- orthorhombic V3GeC (Cmcm, #63), axes a < c < b: r2SCAN meta-GGA length of lattice vector a 3.058 Å, lattice parameter b 9.950 Å, c 7.816 Å
- In/Ta co-doped orthorhombic Pbcn HfO2 with 3.12% In and 3.12% Ta on the cation sites, fully relaxed, single Hf30InTaO64 SQS: HSE06 on r²SCAN+rVV10 geometries (remark: not checked against measurements) calculated energy gap (counting any defect levels) 5.96 eV
- gas-phase dissociative ionization e⁻ + GeMe(CF3) → Ge(CF3) + CH3⁺ + 2 e⁻: CCSD(T)//ωB97X-D3(BJ) (remark: not checked against measurements) reaction threshold energy from thermochemistry at 0 K 12.64 eV
- OH-covered a-SiO2 with 4.1 OH nm⁻², reaction O-H* + O-SiH2(NEt2)* → (O)2SiH2* + HNEt2 (later ligand exchange; following O-H* + SiH2(NEt2)2 → O-SiH2(NEt2)* + HNEt2; the grafted Si is bonded to one O of the surface), 1.45 nm² slab cell: ωB97M-V//r²SCAN+rVV10 (remark: not checked against measurements; one patch of a glass that a learned potential made) reaction energy including product desorption, at the best site found 0.18 eV